DFT results

Calculations on the reaction SiH2Cl2(g) → SiH2Cl* + Cl* (dissociative adsorption; SiH2Cl goes to the Ge atom and Cl to the Si atom) at the two atoms of one dimer (bare Si and bare Ge) on otherwise hydrogen-covered Si0.5Ge0.5(001)-(2×1) surface, epitaxially strained to the Si lattice parameter (−2.0%) (lateral cell area of 2.36 nm²) with transition-state theory on HSE06-D3(BJ)//r²SCAN+rVV10 with a ωB97M-V cluster correction (remark: r2SCAN+rVV10 missed its lab check on barriers; a barrierless path may exist; one random arrangement of the alloy) yield a log10 of the rate constant in s⁻¹ from the adsorbed state at 800 °C of 10.4 and a log10 of the rate constant in s⁻¹ from the adsorbed state at 1000 °C of 10.6.
Calculations on the etch step (*Si)2(*SiH)SnF + HF(g) + H2O(g) → (*Si)(*SiH)SnF2 + *SiH + H2O(g) (HF breaking the Sn-Si back bond, with H2O as the proton's relay; Sn in place of the reacting Si atom) on Si(100)-(2×1) slab fully H-capped at the dimers, one H per dimer atom (A = 1.18 nm² per surface cell) with transition-state theory on RPBE//r²SCAN+rVV10 (remark: r2SCAN+rVV10 missed its lab check on barriers) yield a log10 of the rate constant (s⁻¹) from the adsorbed state at 25 °C of -15.6, a log10 of the rate constant (s⁻¹) from the adsorbed state at 250 °C of -3.8 and a log10 of the rate constant (s⁻¹) from the adsorbed state at 600 °C of 2.5.
Calculations on the reaction O-Hf(MeCp)2(OMe)* + H2O → O-Hf(MeCp)2(OH)* + MeOH (co-reactant's ligand exchange; following O-H* + Hf(MeCp)2Me(OMe) → O-Hf(MeCp)2(OMe)* + CH4; the grafted Hf is bonded to one O of the surface) on hydroxylated (101) surface of α-cristobalite SiO2, 4.9 OH nm⁻², all single silanols (lateral cell area of 1.63 nm²) with transition-state theory on r²SCAN+rVV10 (remark: this method missed its lab check on barriers; a higher saddle may lie on the way) yield a log10 of the rate constant in s⁻¹ from the adsorbed state at 300 °C of 0.8 and a log10 of the rate constant in s⁻¹ from the adsorbed state at 400 °C of 2.4.